First-principles data

CoTmC2 in Amm2, no. 38 was studied in r²SCAN (remark: 4f moments left out), where its magnetization M equals 0.00 μB per atom.
TaNaTe2 in P6_3/mmc, no. 194 was studied in r²SCAN, where its magnetization M equals 0.00 μB per atom.